First-principles data

half-Heusler TiRuSb (F-43m)
functional: PBE
total magnetic moment per atom: 0.00 μ_B/atom

Li$_{3}$Ba$_{3}$Sn$_{2}$As (P$\bar{6}$m2, hexagonal), spin-restricted
functional: r²SCAN
ΔE$_{f}$: -0.74 eV/atom